| formula | case | theory | result |
|---|---|---|---|
| gaseous B(OH)2⁺ | singlet, cation of: dihydroxoboron | ωB97X-D3(BJ) | central atom–ligand distance d(B–O) 1.260 Å; bond angle ∠(O–B–O) 173 deg |
| first intermediate in the aqueous cleavage of the B-O bond of B(OH)2-OSi(OH)3 (a cluster model of borosilicate glass) by H2O2 (keeping its O-O bond) | 3 further explicit waters, etchant at 1 mol/L, associative path; at this point: adduct | B3LYP-D4/C-PCM | B–O distance to the leaving group 1.453 Å |
| the second intermediate in the aqueous cleavage of the B-O bond of B(OH)2-OPO(OH)2 (a cluster model of borophosphosilicate glass) by water | 3 further explicit waters, in pure water, associative path; at this point: adduct | B3LYP-D4/C-PCM | B–O distance to the leaving group 1.522 Å |
| an intermediate of the gas-phase ligand exchange Ir(acac)(CO)2 + BCl3 → IrCl(CO)2 + BCl2OC(CH3)(CHC(CH3)(O)) | singlet, with both the old and the new bonds; acac: acetylacetonate | ωB97X-D3(BJ) | boron–oxygen distance for the bond that the reaction forms 1.43 Å; Mayer bond index of the B-O bond that the reaction creates 1.03 |
| first transition state in the aqueous cleavage of the B-O bond of B(OH)2-OSi(OH)3 (a cluster model of borosilicate glass) by H3PO4 with H3O⁺ | 3 further explicit waters, etchant at 1 mol/L, its parts already together, associative path; at this point: B-O forms | B3LYP-D4/C-PCM | B–O distance to the leaving group 1.419 Å; magnitude of the imaginary frequency ν‡ 158 cm⁻¹; B-O distance (forming bond) 1.810 Å; bond angle between the attacking and departing groups 103 deg |
| the first intermediate in the aqueous cleavage of the B-O bond of B(OH)2-OPO(OH)2 (a cluster model of borophosphosilicate glass) by water | 3 further explicit waters, in pure water, associative path; at this point: adduct | B3LYP-D4/C-PCM | B–O distance to the leaving group 1.481 Å |
| first intermediate in the aqueous cleavage of the B-O bond of BF2-OSi(OH)3 (a cluster model of borosilicate glass) by H3PO4 | 3 further explicit waters, etchant at 1 mol/L, associative path; at this point: adduct | B3LYP-D4/C-PCM | B–O distance to the leaving group 1.431 Å |
| the second intermediate in the aqueous cleavage of the B-O bond of BF2-OSi(OH)3 (a cluster model of borosilicate glass) by water (helped by H3PO4) | 3 further explicit waters, etchant at 1 mol/L, associative path; at this point: adduct | B3LYP-D4/C-PCM | B–O distance to the leaving group 1.568 Å |
| second transition state in the aqueous cleavage of the B-O bond of B(OH)2-OSi(OH)3 (a cluster model of borosilicate glass) by water (helped by NH3) | 3 further explicit waters, etchant at 1 mol/L, associative path; at this point: B-O breaks | B3LYP-D4/C-PCM | B–O distance to the leaving group 2.037 Å; magnitude of the imaginary frequency ν‡ 249 cm⁻¹ |
| second transition state in the aqueous cleavage of the B-O bond of [B(OH)2F-OSiH3]⁻ (a cluster model of borosilicate glass) by water | 3 further explicit waters, in pure water, dissociative path; at this point: B-O forms | B3LYP-D4/C-PCM | B–O distance to the leaving group 3.439 Å; magnitude of the imaginary frequency ν‡ 239 cm⁻¹; B-O distance (forming bond) 1.973 Å; bond angle between the attacking and departing groups 87 deg |
| second intermediate in the aqueous cleavage of the B-O bond of BF2-OSi(OH)3 (a cluster model of borosilicate glass) by F⁻ | 3 further explicit waters, etchant at 1 mol/L, associative path; at this point: adduct | B3LYP-D4/C-PCM | B–O distance to the leaving group 1.571 Å |